Relaxed structures from a DFT study of In on P's site at the In core of the 30° Shockley partial in InP (F-43m)

They can include metastable forms and reference structures, such as a clean host or a free molecule. Learned potentials proposed many of the starting structures, and made any amorphous part.

The defect in the dipole's cell (In289P287), relaxed in r2SCAN:
576
Lattice="22.3452 -20.4671 0.9988 21.172 20.4671 -0.9253 0 0 16.707" pbc="T T T"
P 13.003 9.791 -0.413
In 15.429 10.642 -0.282
In 29.908 10.633 -0.331
P 15.454 13.206 -0.269
P 17.894 6.393 -0.23
P 25.144 6.37 -0.188
In 20.314 7.231 -0.192
In 27.552 7.211 -0.24
P 20.282 9.786 -0.212
P 27.512 9.768 -0.25
In 22.696 10.629 -0.203
P 22.695 13.185 -0.169
In 25.102 14.033 -0.198
In 17.881 14.052 -0.182
In 25.223 3.814 -0.122
P 17.95 16.611 -0.079
P 25.128 16.589 -0.118
In 20.377 17.477 -0.063
In 15.859 0.444 0.034
In 22.937 0.413 0.029
P 13.523 -0.48 0.14
In 27.984 -2.989 0.234
P 32.787 -3.891 0.317
In 13.545 -3.036 0.294
In 11.173 -6.571 0.488
In 32.881 -6.436 0.46
P 11.224 -4.055 0.494
P 8.735 -7.291 0.624
In 35.179 -3.06 0.591
In 6.345 -3.008 0.738
P 6.402 -0.445 0.872
In 4.069 0.467 0.992
P 42.97 -0.434 1.109
In 40.574 0.44 1.185
P 4.416 3.002 1.245
In 35.622 -0.464 1.306
In 6.867 3.831 1.305
P 6.927 6.386 1.419
In 35.956 3.86 1.517
P 9.981 -0.64 1.632
P 35.972 6.42 1.563
In 9.365 7.204 1.616
P 11.897 2.922 1.716
P 33.573 3.005 1.722
In 31.154 7.27 1.718
P 31.132 9.818 1.739
In 11.797 10.678 1.658
In 14.306 3.829 1.842
P 14.246 6.386 1.759
P 28.768 6.374 1.842
In 16.669 7.237 1.847
P 16.652 9.795 1.813
In 26.312 10.622 1.844
In 28.836 3.812 1.914
P 21.525 6.378 1.903
In 23.938 7.221 1.899
P 23.903 9.777 1.882
In 19.073 10.64 1.874
P 19.087 13.198 1.907
P 26.304 13.178 1.874
In 21.503 14.047 1.928
P 31.21 -0.49 2.036
P 19.184 2.978 1.953
P 26.433 2.962 1.971
In 21.599 3.823 1.972
P 21.563 16.605 2.017
In 23.975 17.467 1.996
P 24.173 -0.444 2.113
In 12.248 0.411 2.143
In 19.344 0.429 2.134
In 26.576 0.407 2.082
P 16.944 -0.426 2.184
P 19.539 -17.465 2.305
In 21.947 -16.615 2.251
P 22.012 -14.057 2.338
In 24.426 -13.213 2.341
In 21.987 -6.392 2.338
P 21.919 -3.837 2.261
In 17.097 -2.979 2.298
In 24.332 -2.995 2.269
In 17.2 -13.193 2.399
P 24.439 -10.654 2.372
P 17.197 -10.638 2.429
In 19.606 -9.792 2.376
In 26.859 -9.816 2.415
P 26.837 -7.259 2.384
P 19.576 -7.236 2.357
In 14.747 -6.405 2.449
P 29.201 -3.862 2.358
P 14.704 -3.848 2.408
In 31.622 -2.984 2.394
In 29.257 -6.415 2.457
In 9.961 -3.105 2.477
P 31.729 -10.689 2.557
In 12.373 -9.823 2.572
P 12.353 -7.272 2.611
P 34.153 -7.212 2.585
In 7.531 -6.441 2.719
In 33.399 0.592 2.678
In 36.575 -6.318 2.778
P 7.559 -3.889 2.774
P 36.59 -3.721 2.794
In 7.833 0.428 2.802
In 39.058 -2.963 2.991
P 2.989 -0.441 3.1
P 39.298 -0.405 3.234
In 0.605 0.44 3.159
P 8.144 2.928 3.376
In 36.957 0.632 3.525
P 37.135 3.146 3.657
In 10.599 3.726 3.744
P 10.591 6.31 3.726
In 34.778 7.262 3.668
In 32.411 3.946 3.818
P 32.356 6.483 3.805
In 13.005 7.22 3.829
P 13.007 9.794 3.764
In 29.926 10.649 3.837
P 17.889 6.379 3.945
In 27.56 7.229 3.927
P 27.525 9.785 3.922
In 15.424 10.671 3.877
P 15.435 13.244 3.88
P 15.529 2.973 3.967
P 30.051 2.95 3.989
In 17.956 3.822 4.025
In 25.222 3.818 4.049
P 25.154 6.375 3.984
In 20.31 7.226 3.985
P 20.286 9.784 3.962
In 22.701 10.633 3.972
P 22.714 13.193 4.004
In 25.124 14.048 3.976
In 17.867 14.068 3.986
P 22.817 2.97 4.068
P 17.924 16.629 4.076
P 25.192 16.61 4.054
In 20.355 17.47 4.108
P 27.699 -0.464 4.224
P 20.579 -0.436 4.207
In 15.661 0.428 4.235
In 22.973 0.418 4.192
In 30.087 0.37 4.162
P 23.144 -17.47 4.337
In 25.563 -16.61 4.34
In 20.713 -2.988 4.345
In 18.381 -16.567 4.416
P 25.636 -14.054 4.434
In 20.817 -13.184 4.432
P 23.199 -7.239 4.436
In 18.372 -6.393 4.449
P 25.545 -3.851 4.38
P 18.312 -3.839 4.379
In 27.964 -3.007 4.42
P 13.222 -0.435 4.368
P 18.409 -14.016 4.483
In 28.06 -13.209 4.499
P 20.816 -10.63 4.465
P 28.092 -10.647 4.514
In 15.998 -9.798 4.529
In 23.23 -9.793 4.457
P 15.97 -7.247 4.52
In 25.617 -6.405 4.462
P 32.978 -3.718 4.537
In 13.473 -2.987 4.474
P 13.6 -10.66 4.626
In 30.52 -9.797 4.624
P 30.528 -7.224 4.562
In 32.946 -6.305 4.648
In 11.111 -6.362 4.672
P 11.056 -3.77 4.687
P 8.732 -7.264 4.797
In 6.436 -3.003 4.904
In 35.451 -2.924 4.962
P 6.75 -0.443 4.994
In 4.308 0.427 5.132
P 42.888 -0.439 5.279
In 40.499 0.439 5.35
In 33.552 0.687 5.421
P 4.457 2.982 5.409
In 6.893 3.818 5.46
P 35.819 -0.432 5.565
P 6.94 6.38 5.582
In 35.954 3.978 5.768
P 35.973 6.51 5.777
In 9.37 7.209 5.782
In 11.795 10.682 5.83
P 11.848 2.887 5.923
P 33.571 3.169 5.94
P 14.234 6.365 5.939
In 31.146 7.282 5.91
P 31.129 9.828 5.916
In 14.278 3.8 6.03
P 28.761 6.383 6.012
In 16.658 7.231 6.014
P 16.644 9.795 5.971
In 19.068 10.638 6.041
In 26.312 10.615 6.019
P 19.193 2.977 6.125
P 26.423 2.968 6.144
In 21.605 3.822 6.147
In 28.824 3.824 6.052
P 21.529 6.377 6.077
In 23.942 7.218 6.071
P 23.904 9.774 6.057
P 19.086 13.199 6.065
P 26.299 13.17 6.056
In 21.505 14.047 6.094
In 23.983 17.476 6.148
P 21.571 16.606 6.174
P 16.968 -0.435 6.279
P 24.132 -0.446 6.312
P 31.402 -0.399 6.262
In 19.362 0.427 6.268
In 26.519 0.415 6.296
In 21.944 -16.608 6.433
P 21.914 -3.836 6.45
P 19.537 -17.471 6.489
P 22.009 -14.05 6.515
In 24.423 -13.196 6.52
P 24.447 -10.639 6.547
P 19.576 -7.228 6.545
In 21.987 -6.39 6.522
P 14.705 -3.857 6.534
P 29.245 -3.823 6.529
In 17.096 -2.987 6.453
In 24.326 -2.996 6.454
In 17.216 -13.166 6.589
P 17.203 -10.616 6.619
In 19.612 -9.781 6.561
In 26.87 -9.798 6.594
P 26.859 -7.239 6.559
In 14.753 -6.411 6.606
In 29.283 -6.384 6.632
In 31.67 -2.925 6.58
In 12.108 0.403 6.563
P 31.731 -10.684 6.73
In 12.373 -9.828 6.706
P 12.355 -7.278 6.699
P 34.158 -7.211 6.762
In 7.527 -6.458 6.906
In 9.927 -3.105 6.916
In 36.59 -6.378 6.986
P 7.529 -3.91 6.995
P 36.639 -3.818 7.073
In 39.082 -2.977 7.185
P 3.016 -0.428 7.18
In 7.695 0.446 7.225
In 0.621 0.439 7.264
P 39.323 -0.425 7.447
P 8.1 2.965 7.576
P 9.941 -0.632 7.74
In 36.939 0.477 7.655
P 37.12 3.029 7.804
In 10.568 3.746 7.939
P 10.581 6.324 7.903
In 34.751 7.315 7.878
P 13.007 9.793 7.936
In 32.352 3.937 8.023
P 32.345 6.484 7.995
In 13.001 7.221 8.004
In 29.91 10.633 8.019
P 15.559 2.977 8.139
P 17.897 6.392 8.113
In 27.553 7.213 8.111
P 20.283 9.787 8.133
P 27.514 9.77 8.102
In 15.434 10.639 8.058
In 22.698 10.628 8.146
P 15.464 13.201 8.069
P 22.813 2.97 8.25
P 29.996 3.003 8.164
In 17.971 3.84 8.193
In 25.222 3.818 8.231
P 25.145 6.373 8.165
In 20.316 7.231 8.157
P 22.697 13.184 8.178
In 17.889 14.049 8.161
In 25.104 14.031 8.151
P 17.968 16.606 8.249
P 25.13 16.587 8.23
In 30.138 0.453 8.287
In 20.393 17.471 8.282
P 20.527 -0.428 8.396
P 27.754 -0.44 8.372
In 15.862 0.444 8.386
In 22.932 0.417 8.388
P 23.156 -17.473 8.502
In 25.575 -16.612 8.497
In 20.692 -2.98 8.523
P 13.526 -0.48 8.492
In 18.35 -16.605 8.593
P 25.64 -14.055 8.599
In 20.808 -13.198 8.612
P 20.819 -10.64 8.642
In 23.233 -9.795 8.635
P 23.21 -7.239 8.611
In 18.357 -6.383 8.63
In 25.628 -6.396 8.635
P 18.286 -3.828 8.559
P 25.566 -3.84 8.552
In 13.546 -3.035 8.647
In 27.987 -2.985 8.589
P 18.401 -14.046 8.662
In 28.067 -13.221 8.666
P 28.094 -10.656 8.688
In 15.983 -9.783 8.713
P 15.95 -7.228 8.704
P 30.526 -7.229 8.739
P 32.973 -3.744 8.719
P 13.568 -10.602 8.817
In 30.519 -9.802 8.8
In 11.174 -6.571 8.84
In 32.947 -6.324 8.828
P 11.225 -4.055 8.848
P 8.736 -7.291 8.976
In 6.347 -3.012 9.088
In 35.418 -2.919 9.161
P 6.409 -0.448 9.217
In 4.08 0.469 9.333
P 42.985 -0.439 9.441
In 40.593 0.43 9.501
P 35.617 -0.395 9.645
P 4.422 3.003 9.595
In 6.871 3.832 9.656
P 6.929 6.388 9.772
In 35.933 3.898 9.909
P 35.969 6.449 9.931
P 9.982 -0.641 9.983
In 9.365 7.205 9.967
In 11.797 10.67 10.008
P 11.897 2.919 10.068
P 33.53 3.128 10.085
P 14.248 6.38 10.108
In 31.139 7.296 10.092
P 31.126 9.84 10.102
In 14.306 3.825 10.194
P 28.76 6.386 10.201
In 16.673 7.225 10.193
P 16.657 9.78 10.152
P 23.902 9.78 10.236
In 19.075 10.632 10.222
In 26.312 10.622 10.197
P 26.302 13.179 10.228
P 19.184 2.982 10.306
P 26.425 2.969 10.329
In 21.598 3.826 10.327
In 28.825 3.826 10.275
P 21.524 6.381 10.256
In 23.938 7.223 10.253
P 19.093 13.19 10.251
In 21.507 14.042 10.277
In 23.98 17.463 10.347
P 31.267 -0.451 10.377
P 21.568 16.599 10.368
P 16.944 -0.423 10.539
P 24.164 -0.441 10.474
In 12.248 0.409 10.495
In 19.343 0.432 10.49
In 26.563 0.415 10.454
In 21.953 -16.614 10.602
P 21.915 -3.837 10.613
In 24.326 -2.993 10.619
P 19.549 -17.479 10.655
P 22.013 -14.057 10.69
In 24.428 -13.209 10.694
P 24.445 -10.65 10.724
In 19.607 -9.79 10.731
P 19.576 -7.235 10.711
P 26.851 -7.249 10.735
In 21.987 -6.391 10.69
P 29.225 -3.84 10.706
In 17.097 -2.976 10.653
In 31.648 -2.955 10.745
In 33.517 0.657 10.72
In 17.201 -13.186 10.76
P 17.199 -10.633 10.785
In 26.866 -9.807 10.768
In 14.747 -6.399 10.806
In 29.274 -6.397 10.807
P 14.704 -3.843 10.763
In 9.961 -3.106 10.83
P 31.729 -10.687 10.909
In 12.368 -9.808 10.939
P 34.163 -7.222 10.941
P 12.351 -7.26 10.971
In 7.532 -6.443 11.073
In 36.599 -6.4 11.15
P 7.558 -3.89 11.128
P 36.668 -3.843 11.218
In 7.83 0.425 11.154
In 39.113 -3.005 11.346
P 3.012 -0.446 11.439
In 0.634 0.438 11.487
P 39.395 -0.457 11.562
In 37 0.37 11.694
P 8.141 2.924 11.728
P 37.117 2.956 11.941
In 34.775 7.269 12.04
In 10.597 3.719 12.096
P 10.587 6.301 12.076
P 13.007 9.773 12.111
In 32.39 3.976 12.205
P 32.348 6.507 12.174
In 13.003 7.204 12.179
In 15.435 10.616 12.231
In 29.922 10.654 12.204
P 15.464 13.171 12.235
P 15.528 2.973 12.322
P 30.042 2.963 12.346
P 17.887 6.38 12.3
P 25.15 6.379 12.342
In 20.308 7.226 12.339
In 27.556 7.234 12.29
P 20.283 9.785 12.317
P 27.521 9.79 12.281
In 22.699 10.634 12.327
In 17.881 14.035 12.342
In 25.122 14.048 12.331
P 22.815 2.973 12.424
In 17.954 3.823 12.38
In 25.219 3.822 12.409
P 22.711 13.194 12.361
P 17.944 16.59 12.442
P 25.189 16.611 12.411
In 30.135 0.383 12.509
In 20.365 17.46 12.465
P 27.737 -0.452 12.57
P 20.576 -0.435 12.564
In 15.659 0.428 12.59
In 22.969 0.421 12.553
P 23.15 -17.472 12.684
In 25.566 -16.611 12.691
P 25.541 -3.85 12.724
P 18.311 -3.838 12.733
In 20.712 -2.987 12.699
P 13.221 -0.434 12.722
In 18.331 -16.624 12.751
P 18.393 -14.061 12.831
P 25.636 -14.055 12.786
In 20.8 -13.207 12.784
P 20.809 -10.647 12.816
In 23.223 -9.801 12.808
P 23.197 -7.244 12.786
In 18.372 -6.393 12.803
In 25.616 -6.406 12.809
In 13.471 -2.985 12.83
In 27.955 -2.999 12.758
In 28.06 -13.211 12.852
P 28.091 -10.649 12.867
In 15.998 -9.797 12.885
P 15.97 -7.245 12.875
P 30.529 -7.228 12.913
P 32.992 -3.734 12.879
P 13.599 -10.654 12.987
In 30.519 -9.801 12.978
In 11.108 -6.357 13.032
In 32.95 -6.318 12.999
P 11.054 -3.766 13.043
P 8.729 -7.259 13.157
In 6.433 -3.004 13.259
In 35.474 -2.963 13.313
P 6.748 -0.445 13.349
In 4.302 0.423 13.488
In 33.644 0.63 13.52
P 42.953 -0.452 13.609
In 40.584 0.439 13.653
P 35.909 -0.481 13.828
P 4.452 2.977 13.764
In 6.889 3.81 13.814
P 6.934 6.37 13.934
In 35.977 3.882 14.055
P 35.983 6.436 14.108
In 9.365 7.194 14.133
In 11.791 10.65 14.176
P 11.845 2.886 14.277
P 33.588 3.084 14.251
P 14.232 6.361 14.295
In 31.148 7.277 14.285
P 16.645 9.783 14.343
P 31.128 9.824 14.281
In 14.276 3.797 14.385
In 28.824 3.824 14.413
P 21.525 6.378 14.433
P 28.759 6.384 14.372
In 16.658 7.222 14.377
In 23.938 7.22 14.428
P 23.899 9.776 14.413
In 19.068 10.632 14.403
In 26.308 10.617 14.377
P 19.087 13.191 14.435
P 26.295 13.172 14.413
P 19.19 2.979 14.481
P 26.425 2.966 14.5
In 21.603 3.823 14.503
In 21.503 14.047 14.454
P 21.567 16.606 14.541
In 23.979 17.477 14.508
P 16.965 -0.435 14.635
P 31.498 -0.397 14.57
In 19.359 0.428 14.624
In 26.541 0.41 14.643
P 24.147 -0.446 14.662
P 19.536 -17.473 14.824
In 21.94 -16.611 14.777
P 21.915 -3.839 14.801
In 17.096 -2.987 14.808
In 24.328 -2.996 14.804
P 22.007 -14.054 14.866
In 17.208 -13.188 14.933
In 24.419 -13.201 14.87
P 24.44 -10.645 14.899
In 19.608 -9.791 14.911
In 26.861 -9.806 14.945
P 19.574 -7.236 14.896
P 26.847 -7.247 14.908
In 21.986 -6.394 14.872
P 14.704 -3.857 14.888
P 29.21 -3.835 14.863
In 31.623 -2.94 14.877
In 12.104 0.403 14.918
P 17.201 -10.633 14.968
In 14.752 -6.412 14.961
In 29.269 -6.397 14.975
P 31.723 -10.703 15.082
In 12.371 -9.828 15.066
P 12.354 -7.278 15.056
P 34.15 -7.25 15.109
In 7.523 -6.454 15.265
In 36.595 -6.454 15.316
In 9.923 -3.103 15.272
P 7.526 -3.907 15.352
P 36.65 -3.915 15.388
In 39.083 -3.012 15.541
P 3.013 -0.428 15.543
In 0.614 0.434 15.631
In 7.687 0.444 15.583
P 39.505 -0.479 15.745
In 37.156 0.387 15.917
P 8.097 2.963 15.932
P 9.936 -0.631 16.096
P 37.149 2.982 16.113
In 34.765 7.275 16.205
In 10.565 3.744 16.294
P 10.578 6.321 16.258
P 32.366 6.42 16.342
In 32.399 3.855 16.361
In 12.998 7.219 16.36
P 15.557 2.978 16.495
P 30.015 2.989 16.511
In 30.196 0.443 16.596
P 22.814 2.967 16.603
In 17.969 3.841 16.552
P 20.531 -0.431 16.748
P 27.794 -0.441 16.711
P 23.143 -17.477 16.854
In 18.35 -16.6 16.931
In 25.564 -16.623 16.851
P 18.288 -3.832 16.912
P 25.564 -3.842 16.904
In 20.694 -2.984 16.876
P 25.628 -14.069 16.951
P 18.407 -14.044 17.009
In 20.811 -13.197 16.965
In 28.054 -13.243 17.018
P 28.068 -10.684 17.04
P 20.818 -10.64 16.994
In 23.231 -9.796 16.989
P 23.207 -7.24 16.964
In 18.356 -6.389 16.981
In 25.625 -6.398 16.988
In 15.981 -9.795 17.061
P 30.465 -7.292 17.089
P 15.949 -7.238 17.055
P 13.572 -10.635 17.16
In 30.491 -9.85 17.152
